First-principles data

ordered In0.5Ga0.5Se0.25Te0.75 (#156), In-site Pb (site 1 of 2), 1 out of 8
functional: OFR2
remark: doubtful: the moment doesn't fit the electron count, so bands are partly filled on this k-mesh
total magnetization of the cell: 0.557 μB
largest atomic spin magnetic moment: 0.131 μB

Al11N12Na (#146), long dopant–dopant distance
functional: optB88-vdW
remark: doubtful: the cell, or its vacuum, may be too small for this result
total magnetization of the cell: 0.003 μB

Cl6Rb2Se (#225), Se-site W, 1 out of 4
functional: r²SCAN+D3(BJ)
total magnetization of the cell: 2 μB
largest atomic spin magnetic moment: 1.385 μB

CoFe2Pd9 (#123), Co-site Zn, 1 out of 4
functional: DFT-r2SCAN
total magnetization of the cell: 44.45 μB
largest atomic spin magnetic moment: 3.557 μB

famatinite Cu3S4Sb (#121), Sb-site Mn, 1 out of 4
functional: DFT-HSE06
total magnetization of the cell: 2.052 μB
largest atomic spin magnetic moment: 3.951 μB

InN7Sc5Y (#8), N-site C (site 3 of 7), 1 out of 28
functional: DFT-r2SCAN
remark: doubtful: the moment doesn't fit the electron count, so bands are partly filled on this k-mesh
total magnetization of the cell: 0.667 μB
largest atomic spin magnetic moment: 0.230 μB

V2Pt9Ag (P4/mmm), Ir substituting for Pt (site 1 of 4), 1 in 18
functional: DFT-PBEsol
remark: doubtful
total magnetization of the cell: 1.424 μB

H6Cu3ZnO6Cl2 (P-3m1), neutral O vacancy, 36-atom cell
functional: DFT-PBEsol
total magnetization of the cell: 4 μB
largest atomic spin magnetic moment: 0.633 μB

ordered MgGa1.5Al0.5O4 (#12), neutral vacancy on the Mg sublattice, 28-atom supercell
functional: optB88-vdW
total magnetization of the cell: 2 μB
largest atomic spin magnetic moment: 0.327 μB

CaIn2O6Ti (#146), neutral vacancy on the Ti sublattice, 40-atom supercell
functional: DFT-r2SCAN
total magnetization of the cell: 4 μB
largest atomic spin magnetic moment: 0.596 μB

sodium metatantalate (NaTaO3) (#63), neutral vacancy on the O sublattice (site 3 of 3), 40-atom supercell
functional: DFT-PBEsol
remark: doubtful: the moment doesn't fit the electron count, so bands are partly filled on this k-mesh
total magnetization of the cell: 1.319 μB
largest atomic spin magnetic moment: 0.123 μB

α-PbO2-type germanium(IV) oxide, Ge-site Li, 1 out of 8
functional: LDA+U
total magnetization of the cell: 3 μB
largest atomic spin magnetic moment: 0.298 μB

BrCuI3In (#1), I-site Te (site 3 of 3), 1 out of 15
functional: DFT-PBEsol
total magnetization of the cell: 1 μB
largest atomic spin magnetic moment: 0.269 μB

CaMg2S3 (Immm), neutral Ca vacancy, 30-atom cell
functional: r²SCAN+rVV10
remark: doubtful: the moment doesn't fit the electron count, so bands are partly filled on this k-mesh
total magnetization of the cell: 1.363 μB
largest atomic spin magnetic moment: 0.150 μB

AcGeMoO6 (#149), neutral Mo interstitial, 27-atom supercell
functional: DFT-HSE06
remark: doubtful
total magnetization of the cell: 5 μB
largest atomic spin magnetic moment: 1.635 μB

Y6NiBr10 (P-1), Se substituting for Br (site 4 of 5), 1 in 20
functional: N12
total magnetization of the cell: 0.994 μB
largest atomic spin magnetic moment: 0.096 μB

Br6MnNa2Sn (#146), neutral Na-on-Sn antisite defect, 40-atom supercell
functional: DFT-r2SCAN
total magnetization of the cell: 19 μB
largest atomic spin magnetic moment: 4.543 μB

Al2N6Sc3Y (#164), neutral vacancy on the Y sublattice, 48-atom supercell
functional: BEEF-vdW
remark: doubtful: the moment doesn't fit the electron count, so bands are partly filled on this k-mesh
total magnetization of the cell: 1.925 μB
largest atomic spin magnetic moment: 0.164 μB

Cu2O8Sr5 (#139), neutral B interstitial, 45-atom supercell
functional: DFT-r2SCAN
remark: doubtful: the moment doesn't fit the electron count, so bands are partly filled on this k-mesh
total magnetization of the cell: 0.778 μB
largest atomic spin magnetic moment: 0.206 μB

CdO5SiSn (#15), neutral vacancy on the Si sublattice, 48-atom supercell
functional: DFT (LDA)
total magnetization of the cell: 2 μB
largest atomic spin magnetic moment: 0.474 μB

CoMg (#227), neutral vacancy on the Mg sublattice, 24-atom supercell
functional: DFT-r2SCAN
remark: doubtful
total magnetization of the cell: 20.23 μB

CdNaO4V (#63), O-site Cl (2-fold site), 1 out of 16
functional: DFT-r2SCAN
total magnetization of the cell: 1 μB

CoPt7 (Fm-3m), Cu substituting for Co, 1 in 4
functional: DFT-PBEsol
remark: doubtful
total magnetization of the cell: 11.69 μB

BeTe5Zn4 (#160), Zn-site Bi (site 3 of 4), 1 out of 16
functional: PBEsol+D3(BJ)
remark: doubtful: the moment doesn't fit the electron count, so bands are partly filled on this k-mesh
total magnetization of the cell: 0.633 μB
largest atomic spin magnetic moment: 0.131 μB